DFT results

DFT-HSE06 gives the (10-10) hexagonal NiSn3 surface (space group P63/m) (12.2-Å-thick slab) (remark: doubtful: it includes the strain energy of another functional's geometry) a surface energy of 0.41 J/m2. DFT-r2SCAN predicts that the (110) tetragonal ordered Rb0.8K0.2F surface (space group I4/m) (12.4-Å-thick slab) has a surface energy of 0.31 J/m2. HISS gives the (010) surface of La6GeSe5 (space group C2/m) (12.8 Å film) (remark: doubtful: it includes the strain energy of another functional's geometry) a surface energy of 0.85 J/m2. MACE-MPA-0 (machine-learned potential) predicts that the (10-11) hexagonal Cu3Ge surface (space group P63/mmc) (12.2-Å-thick slab) has a surface energy of 1.13 J/m2. DFT-r2SCAN predicts that the (100) tetragonal VWRu surface (space group P4/nmm) (4.5-Å-thick slab) (remark: doubtful) has a surface energy of 3.27 J/m2. SOGGA predicts that the (001) orthorhombic Ir5Al6 surface (space group Immm) (19.0-Å-thick slab) (remark: doubtful: it includes the strain energy of another functional's geometry) has a surface energy of 2.17 J/m2. r2SCAN+SOC gives the (11-20) hexagonal ordered W0.75Mo0.25C surface (space group P-6m2) (5.8-Å-thick slab) (remark: doubtful: it includes the strain energy of another functional's geometry) a surface energy of 3.89 J/m2. WC gives the (110) B2 LaAg surface (15.9-Å-thick slab) (remark: doubtful: it includes the strain energy of another functional's geometry) a surface energy of 0.84 J/m2. DFT-HSE06 gives the (11-20) rhombohedral Ga3B2P3Sb2 surface (space group R3m) (7.5-Å-thick slab) (remark: doubtful: it includes the strain energy of another functional's geometry) a surface energy of 0.42 J/m2. DFT-PBEsol gives the (100) monoclinic Ta2Mo surface (space group C2/m) (8.0-Å-thick slab) a surface energy of 3.23 J/m2. DFT-PBEsol gives the (11-20) surface of Ga3AlPSb3 (space group P3m1) (10.5 Å film) a surface energy of 0.47 J/m2. DFT-PBEsol predicts that the (110) surface of La2PdGa (space group P4/mmm) (10.3 Å film) has a surface energy of 0.88 J/m2.